| Formula | Case | Functional | Wiberg index of the platinum–ammine bond | Minimum Pt–OH Wiberg bond order | Highest Wiberg bond index (WBI) between Pt and a hydroxide ligand | Pt–OH2 Wiberg bond index |
|---|---|---|---|---|---|---|
| aqueous [Pt(NH₃)(OH)₄(H₂O)] complex | singlet state, octahedral geometry | ωB97M-V/SMD//B3LYP-D4 with no outer waters | 0.41 | 0.46 | 0.60 | 0.27 |